| compound | symmetry | system | theory | remark | result | experiment |
|---|---|---|---|---|---|---|
| HgIn | - | (11-20) film, about 7 Å thick, with Pb for the outermost Hg | LDA | doubtful | D(E) averaged from about 0.2 eV below to about 0.2 eV above EF 0.423 states/eV per atom | - |
| PtNiGeSi | Pmn21 | - | SevenNet-0 (machine-learned potential) | - | incompressibility 140 GPa | - |
| monoclinic S4SnZr | P2/m | - | SevenNet-0+D3(BJ) (machine-learned potential) | - | VRH shear modulus G 17.68 GPa; E_Hill 45.23 GPa; isotropic Poisson ratio (VRH) 0.279 | - |
| argutite (germanium oxide) | - | (100)-oriented surface, film thickness 6.6 Å | rSCAN | doubtful: it includes the strain energy of another functional's geometry | surface energy 1.2 J/m² | - |
| hexagonal AsBiNi2 | P-6m2 | - | LDA | - | D(E) averaged from about 0.2 eV below to about 0.2 eV above EF 0.601 states/eV per atom; mean Fermi velocity ⟨vF⟩ 5.654 10⁵ m/s | - |
| tetragonal NbO4W | I-4m2 | (100)-oriented surface, film thickness 6.0 Å | RPBE | - | D(E) averaged from about 0.2 eV below to about 0.2 eV above EF 0.458 states/eV per atom | - |
| rhombohedral ordered PbS0.75Se0.25 | R-3m | neutral Se vacancy, 32-atom supercell | r²SCAN | doubtful | net μ_spin per cell 0.000 μB | - |
| orthorhombic MoTi | Cmmm | (010)-oriented surface, film thickness 11.7 Å | r2SCAN+SOC | - | work function Φ 4.7 eV | - |
| zinc-blende indium(III) antimonide | F-43m | (110)-oriented surface, film thickness 7.0 Å | GGA-PBE | - | EA 4.3 eV | electron affinity = 4.59 eV (single crystal, (110) face, photoelectric threshold minus gap) |
| Th2Ag | I4/mcm | (101) surface, 9.1 Å film | PET-MAD-S 1.6 (machine-learned potential) | - | surface energy 1.3 J/m² | - |
| trigonal ordered Cd0.5Zn0.5S | P3m1 | (11-20)-oriented surface, film thickness 7.9 Å | PET-OMat-S (machine-learned potential) | - | surface energy 0.3 J/m² | - |
| monoclinic CdCl6Ti | C2 | - | PBE+D3(BJ) | - | mean spacing of neighbouring layers 5.786 Å | - |
| B27 titanium monosilicide | - | (100)-oriented surface, film thickness 9.7 Å | GGA-PBEsol | - | average nearest-neighbor distance ⟨dNN⟩ 2.442 Å; film thickness t from the outermost nuclear positions 8.072 Å; minimum atomic pair distance r_min 2.368 Å | - |
| cubic ZnO (zinc(II) oxide) | F-43m | (110)-oriented surface, film thickness 9.7 Å | GGA-PBEsol | - | surface energy 1.1 J/m² | - |
| Al6Te2SSe3 | - | Sb substituting for Se (site 2 of 2) in a sheet, 1 in 9 | PBE+D3 | doubtful | EA 4.6 eV | - |
| trigonal AlCo2Si2 | P-3m1 | (10-10)-oriented surface, film thickness 10.2 Å | GGA-PBE | - | work function Φ 4.7 eV | - |